Sc2AsSe (11-20) surface [R-3m, rhombohedral], film thickness 5.7 Å by hybrid DFT (HSE06) (remark: doubtful: it includes the strain energy of another functional's geometry) -> surface energy per unit area 1.22 J m⁻²
ordered CrW0.5Mo0.5N2 (11-20) surface [P-6m2, hexagonal], film thickness 4.2 Å by DFT (r2SCAN) (remark: doubtful: the cells may be in different spin or electronic states, so their differences needn't come from the stated change) -> surface energy per unit area 2.72 J m⁻²
TaRuFeAl (110) surface [F-43m, cubic], film thickness 12.7 Å by DFT (PBEsol) -> surface energy per unit area 2.97 J m⁻²
NbVC (010) surface [C2/m, monoclinic], film thickness 4.5 Å by PET-OMAD-S (machine-learned potential) -> surface energy per unit area 3.06 J m⁻²
Au2Cu (010) surface [Pnma, orthorhombic], film thickness 4.0 Å by MACE-MPA-0 (machine-learned potential) -> surface energy per unit area 0.93 J m⁻²
SrAg2GaS4 (100) surface [I-42m, tetragonal], film thickness 10.1 Å by DFT (PBEsol) (remark: doubtful: the cells may differ in a second way, such as a distortion that only some of them made, so their differences needn't come from the stated change) -> surface energy per unit area 0.46 J m⁻²
Ba3Ca4 (001) surface [I4/mmm, tetragonal], film thickness 15.5 Å by DFT (PBEsol) -> surface energy per unit area 0.36 J m⁻²
BaTiS4 (001) surface [C2/c, monoclinic], film thickness 11.1 Å by r2SCAN+D3(BJ) -> surface energy per unit area 0.40 J m⁻²
CaFeNiSi2 [I-4m2], (100) surface, 11.6 Å film by hybrid DFT (HSE06) (remark: doubtful: it includes the strain energy of another functional's geometry) -> surface energy per unit area 0.76 J m⁻²
Cr4Ru (100) surface [I4/m, tetragonal], film thickness 9.6 Å by hybrid DFT (HSE06) (remark: doubtful: it includes the strain energy of another functional's geometry) -> surface energy per unit area 3.25 J m⁻²
W6Mo (100) surface [I4/mmm, tetragonal], film thickness 7.9 Å by PET-MAD-S 1.6 (machine-learned potential) -> surface energy per unit area 4.17 J m⁻²
Ba3Ag2Sn2 (010) surface [C2/m, monoclinic], film thickness 4.9 Å by AM05 (remark: doubtful: it includes the strain energy of another functional's geometry) -> surface energy per unit area 0.71 J m⁻²
tetragonal U3Si (101) surface, film thickness 9.7 Å by r2SCAN+D3(BJ)-ATM (remark: doubtful: it includes the strain energy of another functional's geometry) -> surface energy per unit area 2.07 J m⁻²
ZrSnO4 (001) surface [C2/c, monoclinic], film thickness 7.6 Å by SevenNet-0 (machine-learned potential) -> surface energy per unit area 1.00 J m⁻²
Ti6AuGa5 (001) surface [Immm, orthorhombic], film thickness 17.7 Å by PET-MAD-S 1.6 (machine-learned potential) -> surface energy per unit area 1.77 J m⁻²
Cu2ZnI4 (101) surface [I-42m, tetragonal], film thickness 5.3 Å by DFT (r2SCAN) -> surface energy per unit area 0.12 J m⁻²